DFT results

Calculations on SrSiO<sub>3</sub> in Pm-3m with a search for surface states (r2SCAN) yield a computed semilocal surface band gap of 3.71 eV.
Calculations on Zn<sub>3</sub>BeS<sub>4</sub> in I-42m with a search for surface states (r2SCAN) (remark: may differ on a face or cut of like energy) yield a computed semilocal surface band gap of 3.31 eV.
With a search for surface states (r2SCAN), we obtain for ilmenite-type ZnSnO3 in R-3 a computed semilocal surface band gap of 2.26 eV.
Calculations on Cu4CdZnSn2S8 in P-42m with a search for surface states (r2SCAN) yield a computed semilocal surface band gap of 0.31 eV.